First-principles data

elemental silicon (Si) (space group Fd-3m), in biaxial tension in (100), equal strains in the plane, free along its normal; r2SCAN; stored elastic energy when biaxially strained by 12%: 261.1 meV per atom; stored elastic energy when biaxially strained by 14%: 338.0 meV per atom; stored elastic energy when biaxially strained by 16%: 418.6 meV per atom; stored elastic energy when biaxially strained by 18%: 500.1 meV per atom; stored elastic energy when biaxially strained by 18.5%: 521.1 meV per atom; stored elastic energy when biaxially strained by 19%: 540.1 meV per atom